Compound	Space group	System	Method	Calculated band gap [eV]
CaCuGe3Pd2Sr	P1	under uniaxial strain of +2% in the [001] direction	PBEsol	0.00
Al3CuTi2W10	Fmm2	-	HISS	0.00
MgO4Ti2 spinel	Fd-3m	-	SOGGA	0.00
Sb4SnTe7	P-3m1	-	HSE06	0.43
ordered MgZr0.5Ti0.5O3	R3	-1.2% (11-20) biaxial strain	GW (G0W0@PBEsol)	5.75
YAuOS	Cmme	-1% biaxial strain in the (001) plane	OFR2	0.50
Mg7CuO8	R-3m	-	PBEsol+DMFT	4.15
In7GaAs4Bi4	Pm	on the lattice of In7GaAs4Sb4	PBEsol	0.00